Calculations on a C atom occupying an O lattice site in wakefieldite (yttrium orthovanadate) (substitution level 1/24) with DSH yield a calculated max. energy gap near E_F of 4.047 eV, a calculated energy separation between the highest filled and lowest empty states of 4.047 eV, a net spin magnetic moment per cell of 2 μB and a largest local magnetic moment (spin contribution) of 0.963 μB. Experiment gives undoped YVO4 (I41/amd) a band gap of 3.5 eV.
With SCAN+rVV10, we obtain for the (100) surface plane of Ni₃Ge (space group I4/mmm) (t_film = 5.4 Å) a DOS within ~0.2 eV of E_F of 1.140 states/eV per atom.
Calculations on a (001) thin film of ZrTiSn (~8 Å thick, indexed on the ordered crystal's axes) with PBEsol+DMFT yield a largest paramagnetic-state d-shell local moment at long times of 0.435 μB, a max. instantaneous d moment of 1.682 μB and a quasiparticle mass enhancement 1/Z of 1.246.
Calculations on barium orthothiophosphate (space group P3̄m1) with PBE0-1/3 yield a median photon energy of the optical transitions of 9.260 eV.
With r2SCAN+SOC, we obtain for the (100) surface plane of Sr₂PtZn (space group P2₁/m) (t_film = 11.5 Å) a workfunction of 3.05 eV.
With hybrid DFT (HSE06), we obtain for a neutral Zr vacancy in La3ZrO (space group Pm-3m) (40-atom cell, from the pure elements) (remark: doubtful: it includes the strain energy of another functional's geometry) a formation energy of 0.28 eV.
Calculations on the (110) surface plane of MnFe₂Co₃ (space group P4/mmm) (t_film = 8.0 Å) with DFT (PBEsol) yield a calculated energy gap of 0.00 eV.
With HISS, we obtain for Mo₄Co₃ (space group P6/mmm) a DOS within ~0.4 eV of E_F of 0.542 states/eV per atom.
With DFT (PBEsol), we obtain for the (101̄0) surface plane of Sc₃NiAl₅ (space group P6̄2m) (t_film = 17.3 Å) a workfunction of 3.83 eV.
With PET-OMAD-S (machine-learned potential), we obtain for BaCu₂GaS₄ (space group I4̄2m) a c44 of 22.25 GPa, a Voigt-Reuss-Hill Poisson ratio ν_VRH of 0.333, a longitudinal wave velocity of the polycrystalline aggregate of 4.542 km/s, a transverse wave speed c_T in a polycrystalline solid of 2.274 km/s and a Debye temperature from elastic wave velocities of 277.7 K.
With DFT (r2SCAN), we obtain for a neutral Ti-on-Mo antisite (site 4 of 4) in TiMo₇ (space group P4/mmm) (32-site supercell) an average outward displacement of the defect's nearest neighbors of 0.021 Å and a maximum displacement of a host atom from its unrelaxed position of 0.030 Å.
Calculations on a neutral Ga vacancy in Cu2MnGaSe4 (space group I-42m) (32-atom cell, from the pure elements) with r2SCAN+rVV10 (remark: doubtful: it includes the strain energy of another functional's geometry) yield a formation energy of 3.24 eV.
With DFT (r2SCAN), we obtain for SrCuAuSn2 (space group P1) a mass density of 8.103 g/cm^3, an average distance from each atom to its closest neighbor of 2.792 Å, an average distance from Cu to its 6 nearest neighbors of 2.722 Å and an average distance from Au to its 6 nearest neighbors of 2.734 Å.
With DFT (PBEsol), we obtain for the (112̄0) surface plane of LaInAl (space group P6̄m2) (t_film = 7.1 Å) an average distance from each atom to its closest neighbor of 2.957 Å, an extent of the slab's atomic coordinates along the surface normal of 5.047 Å and a shortest nearest-neighbor distance of 2.741 Å.
With r2SCAN+rVV10, we obtain for a neutral missing In atom (site 2 of 3) in ScIn₆GaN₈ (space group C2/m) (32-site supercell) a net spin magnetic moment per cell of 3 μB and a largest local magnetic moment (spin contribution) of 0.421 μB.
With PET-MAD-S 1.6 (machine-learned potential), we obtain for Ti₂Rh₈Zn₃InGa₂ (space group I4/mmm) a B_0 of 172 GPa.
Calculations on MgAl₂B₆ (space group P6/mmm) with WC yield a DOS within ~0.2 eV of E_F of 0.092 states/eV per atom.
Calculations on NiTi (space group P21/m) with r2SCAN+rVV10 (remark: doubtful: it includes the strain energy of another functional's geometry) yield a formation energy from the elements of -0.40 eV per atom. Experiment gives NiTi (phase not stated) a formation enthalpy of -67 kJ/mol (298 K).
Calculations on a neutral Y vacancy (site 2 of 4) in Y4ScSe7 (space group Cm) (36-atom cell) with DFT (r2SCAN) yield a DOS within ~0.4 eV of E_F of 0.005 states/eV per atom.
Calculations on a neutral missing Sb atom (site 3 of 4) in Ga₅AlAs₂Sb₄ (space group Pm) (24-site supercell) with hybrid DFT (HSE06) yield a calculated energy separation between the highest filled and lowest empty states of 0.000 eV.
With DFT (PBEsol), we obtain for a neutral Nb-on-Ge antisite in Nb4AlGeC2 (space group P-6m2) (32-atom cell, from the pure elements) a formation energy of 1.94 eV.
Calculations on a Nb atom occupying a U lattice site in Na₄UO₅ (space group I4/m) (substitution level 1/4) with TASK yield a net spin magnetic moment per cell of 1 μB and a largest local magnetic moment (spin contribution) of 0.205 μB.
Calculations on ScSbSe3 (space group R3m) with PET-OMAD-S+D3(BJ) (machine-learned potential) yield a c44 of 34.24 GPa and a Voigt-Reuss-Hill Poisson ratio ν_VRH of 0.248.
With hybrid DFT (HSE06), we obtain for K₃NaO₂ (space group P3̄m1) (remark: doubtful) a m_h* (harmonic average over directions) of 5.994 m_e.
With SOGGA, we obtain for Ni₆In₂N (space group Fm3̄m) a DOS within ~0.4 eV of E_F of 0.618 states/eV per atom.
With DFT (r2SCAN), we obtain for Ga₃N₂As (space group P3m1) a DOS within ~0.4 eV of E_F of 0.080 states/eV per atom.
With DFT (r2SCAN), we obtain for a Mn atom occupying an Ir lattice site (next to 12 Ir) in RuIr₇ (space group Fm3̄m) (substitution level 1/28) a DOS within ~0.4 eV of E_F of 0.922 states/eV per atom, a spin polarization P close to the Fermi level of -0.47 % and a largest local magnetic moment (spin contribution) of 3.572 μB.
With MS0, we obtain for a neutral Ra vacancy in RaSrBr4 (space group R-3m) (24-atom cell, from the pure elements) (remark: doubtful: it includes the strain energy of another functional's geometry) a formation energy of 9.48 eV.
With DFT (LDA), we obtain for IrCo (space group R-3m) a net magnetization of 0.77 μB per atom.
With SCAN, we obtain for a neutral Na-on-Sc antisite in Cs2NaScH6 (space group Fm-3m) (40-atom cell) a net spin magnetic moment per cell of 2 μB and a largest local magnetic moment (spin contribution) of 0.090 μB.
Calculations on the (100) surface plane of LaNiAs₂ (space group P4/nmm) (t_film = 4.0 Å) with DFT (r2SCAN) yield a γ_surf of 0.81 J/m^2.
With PBEsol+D3, we obtain for the (010) surface plane of SrAu₂SnS₄ (space group I222) (t_film = 15.2 Å) an electron affinity χ of 4.05 eV.